When a neutral Hf-on-Al antisite (HfAl) in Hf4AlC2Te (space group #187) (32-atom cell, from the pure elements) is calculated with PBEsol, the formation enthalpy is 1.59 eV. We ran r²SCAN+D3(BJ) on ordered PtS1.6Se0.4 (space group #164) and found that its length of lattice vector a is 3.582 Å and its lattice parameter c is 25.71 Å. When a neutral Rb monovacancy (VRb) in Laves phase RbBi2 (24-atom cell, Bi-rich) is calculated with r2SCAN (remark: doubtful: it includes the strain energy of another functional's geometry), the formation enthalpy is 0.76 eV. We ran LDA on Co3CuAl4 (space group P4/mmm) and found that its D(E) averaged from about 0.4 eV below to about 0.4 eV above E_F is 0.426 states/eV per atom.